Calculated properties

P$_{2}$S$_{3}$ (Pnma) | PET-OMat-S+D3(BJ) (machine-learned potential) | energy of formation -0.14 eV per atom [experiment: P2S3 (phase not stated): formation enthalpy = -19.2 kcal/mol (298 K)]
ω-Mo | r2SCAN | density of states within about 0.2 eV of the Fermi level 1.286 states/eV per atom | mean Fermi velocity 4.238 10⁵ m/s
LaCoGa$_{5}$ (P4/mmm) | LDA | calculated band gap 0.00 eV
Ba$_{2}$GaO$_{3}$Br (P4/nmm) | LDA (remark: doubtful: it includes the strain energy of another functional's geometry) | energy of formation -2.62 eV per atom
AlB2N3 (P63/m) | M08-SO | calculated band gap 6.52 eV
MnCdNi$_{2}$ (I4/mmm), on the lattice of MnCdAl2 | PBEsol | density of states within about 0.4 eV of the Fermi level 0.671 states/eV per atom | largest spin moment on one atom 3.759 μB | magnetocrystalline anisotropy per volume (positive for an easy axis) -0.826 MJ/m³ | orbital moment of the most magnetic element 0.011 μB
LiScTaCoCu$_{2}$Al$_{3}$ (Pm) | r2SCAN | density 6.135 g/cm³ | mean distance to the nearest neighbour 2.474 Å | lattice constant a 6.237 Å | lattice constant b 3.839 Å | lattice constant c 6.342 Å | β of the conventional cell 117.0 °
Mg2HfGa (P4/mmm) | LDA | calculated band gap 0.00 eV
SrLaVO4 (I4mm) | HISS | largest spin moment on one atom 1.603 μB
BaSrNb$_{4}$O$_{12}$ (P2/m), -2.4% biaxial strain in the (100) plane | PBEsol | mean electron mass 1.09 electron masses
Mo2RhNi (P4/mmm) | r2SCAN | density 10.68 g/cm³ | mean distance to the nearest neighbour 2.653 Å | lattice constant a 2.685 Å | lattice constant c 7.622 Å | mean distance from the Ni site to its 12 nearest neighbours 2.657 Å
CsLiZrF$_{6}$ (P312), -1.5% biaxial strain in the (0001) plane | PBEsol | calculated smallest direct gap 7.056 eV